Relaxed structures from a DFT study of Cl at the coincidence interface of Ru(0001) with N-terminated WC-type TaN(0001)

They can include metastable forms and reference structures, such as a clean host or a free molecule. Learned potentials proposed many of the starting structures, and made any amorphous part.

A slab (ClN52Ru96Ta39), relaxed in r2SCAN with the first 42 atoms held:
188
Lattice="10.8172 0 0 -5.4086 9.368 0 0 0 33.39" pbc="T T F"
Ta 4.583 0.255 13.347
Ta -0.413 1.661 13.347
Ta 8.302 3.828 13.335
Ta 3.303 5.285 13.347
Ta 6.23 6.021 13.335
Ta -1.652 6.719 13.335
Ta 7.492 0.954 13.354
Ta 2.491 2.4 13.387
Ta 5.381 3.136 13.359
Ta 0.409 4.535 13.359
Ta 1.243 7.454 13.354
Ta 4.147 8.16 13.354
Ta -3.725 8.898 13.359
N -2.918 5.523 14.436
N 7.064 2.662 14.49
N -0.89 3.343 14.483
N 4.998 4.857 14.483
N -0.022 6.229 14.49
N 5.84 7.677 14.49
N -2.044 8.369 14.483
N 9.161 0.468 14.593
N 1.214 1.15 14.598
N 4.213 1.919 14.598
N 2.047 4.132 14.598
N 2.891 6.958 14.593
N 0.83 9.143 14.593
Ru 2.39 0.808 16.337
Ru 5.179 0.779 16.27
Ru 7.926 0.835 16.33
Ru -0.256 0.883 16.27
Ru 3.921 3.108 16.337
Ru 1.163 3.284 16.337
Ru 2.551 5.538 16.27
Ru 3.827 7.844 16.33
Ru 1.129 7.889 16.33
Ru 6.608 3.131 16.376
Ru -1.511 3.24 16.385
Ru 5.219 5.446 16.385
Ru -2.918 5.523 16.42
Ru -0.2 5.601 16.376
Ru -4.344 7.837 16.376
Ru -1.644 7.882 16.385
Cl 6.219 6.004 3.37
Ta 6.236 6.001 5.648
N 4.975 4.779 6.387
N -2.885 5.515 6.371
N 5.814 7.705 6.388
N 9.122 0.455 6.548
N 7.027 2.702 6.508
N -0.005 6.273 6.543
N 2.986 6.965 6.513
N -2.118 8.334 6.509
N 0.83 9.124 6.544
N 1.278 1.135 6.56
N 4.191 1.901 6.553
N -0.902 3.364 6.551
N 2.116 4.137 6.56
Ta 4.522 0.198 7.487
Ta 7.479 1.019 7.484
Ta -0.394 1.711 7.55
Ta 8.308 3.895 7.545
Ta 0.429 4.521 7.55
Ta -1.672 6.651 7.535
Ta 1.301 7.416 7.483
Ta 4.221 8.196 7.548
Ta 2.455 2.406 7.558
Ta 5.346 3.157 7.551
Ta 3.383 5.26 7.557
Ta -3.792 8.849 7.559
N 9.151 0.493 9.109
N 1.241 1.227 9.134
N 4.135 1.917 9.116
N 7.068 2.633 9.078
N -0.807 3.347 9.124
N 2.054 4.058 9.134
N 4.884 4.705 9.108
N -2.781 5.484 9.095
N 0.014 6.229 9.104
N 2.901 6.961 9.081
N 5.784 7.823 9.108
N -2.083 8.416 9.08
N 0.828 9.126 9.099
Ta 6.234 6.004 10.328
Ta 4.575 0.239 10.47
Ta 7.481 0.957 10.468
Ta -0.422 1.682 10.492
Ta 2.487 2.394 10.508
Ta 5.388 3.119 10.474
Ta 8.326 3.841 10.463
Ta 0.417 4.557 10.492
Ta 3.316 5.27 10.476
Ta -1.658 6.716 10.459
Ta 1.243 7.448 10.468
Ta 4.157 8.176 10.472
Ta -3.754 8.895 10.477
N -2.93 5.528 11.829
N 9.147 0.468 11.899
N 1.25 1.193 11.909
N 4.155 1.926 11.905
N 7.066 2.635 11.878
N -0.838 3.348 11.88
N 2.072 4.072 11.91
N 4.981 4.814 11.852
N -0.001 6.25 11.878
N 2.895 6.966 11.899
N 5.818 7.674 11.855
N -2.069 8.416 11.875
N 0.832 9.134 11.89
Ru 1.137 1.634 18.403
Ru 3.831 1.611 18.403
Ru 6.528 1.604 18.411
Ru 9.248 1.621 18.406
Ru -0.201 3.958 18.44
Ru 2.504 3.956 18.403
Ru 5.185 3.952 18.439
Ru 1.162 6.295 18.411
Ru 3.846 6.306 18.406
Ru -0.213 8.642 18.406
Ru 2.491 8.645 18.39
Ru -2.921 8.659 18.439
Ru 5.191 8.67 18.411
Ru 7.893 3.961 18.453
Ru -1.561 6.298 18.452
Ru 6.549 6.31 18.452
Ru -0.215 0.848 20.541
Ru 5.188 0.831 20.542
Ru 7.897 0.839 20.529
Ru 2.5 5.518 20.542
Ru 1.139 7.861 20.529
Ru 3.846 7.865 20.53
Ru 2.483 0.841 20.565
Ru -1.566 3.185 20.558
Ru 1.146 3.185 20.566
Ru 3.844 3.17 20.565
Ru 6.551 3.174 20.559
Ru -2.917 5.522 20.572
Ru -0.21 5.527 20.559
Ru 5.2 5.519 20.559
Ru -4.276 7.864 20.559
Ru -1.57 7.86 20.558
Ru 1.137 1.618 22.712
Ru 3.844 1.619 22.712
Ru 6.548 1.616 22.706
Ru 9.25 1.615 22.702
Ru -0.213 3.96 22.706
Ru 2.49 3.963 22.712
Ru 5.194 3.96 22.706
Ru 7.898 3.959 22.71
Ru -1.564 6.304 22.711
Ru 1.14 6.306 22.706
Ru 3.84 6.306 22.702
Ru 6.545 6.305 22.71
Ru -2.918 8.647 22.706
Ru -0.21 8.647 22.703
Ru 2.49 8.645 22.693
Ru 5.191 8.646 22.706
Ru -0.216 0.838 24.835
Ru 2.489 0.838 24.841
Ru 5.194 0.838 24.835
Ru 7.898 0.836 24.835
Ru -1.566 3.179 24.837
Ru 1.137 3.18 24.84
Ru 3.841 3.179 24.84
Ru 6.545 3.179 24.839
Ru -2.92 5.522 24.841
Ru -0.213 5.522 24.839
Ru 2.489 5.523 24.835
Ru 5.192 5.521 24.838
Ru -4.273 7.865 24.839
Ru -1.567 7.866 24.838
Ru 1.138 7.865 24.835
Ru 3.84 7.864 24.835
Ru 1.139 1.62 26.887
Ru 3.841 1.62 26.887
Ru 6.549 1.617 26.884
Ru 9.251 1.618 26.884
Ru -0.212 3.962 26.883
Ru 2.49 3.96 26.887
Ru 5.194 3.959 26.883
Ru 7.9 3.959 26.881
Ru -1.564 6.304 26.881
Ru 1.139 6.306 26.884
Ru 3.842 6.304 26.884
Ru 6.545 6.303 26.881
Ru -2.92 8.647 26.884
Ru -0.213 8.646 26.884
Ru 2.49 8.645 26.882
Ru 5.192 8.644 26.884
